compound; system; functional; remark; Ea from the adsorbed state [eV]; TS energy vs. separated reactants [eV]; reverse barrier height with respect to an intermediate [eV]; overall energy barrier including desorption (largest rise from any state to a later one) [eV]
hydroxylated α-cristobalite SiO2(101) with 4.9 single silanols per nm²; "reaction O-Hf(C5H5)2Cl* + H2O → O-Hf(C5H5)2(OH)* + HCl (co-reactant's ligand exchange; following O-H* + HfCp2Cl2 → O-Hf(C5H5)2Cl* + HCl; the grafted Hf is bonded to one O of the surface), 1.63 nm² cell"; RPBE//r2SCAN+rVV10; "r2SCAN+rVV10 missed its lab check on barriers; a higher saddle may lie on the way"; 1.16; 0.85; 0.57; 1.26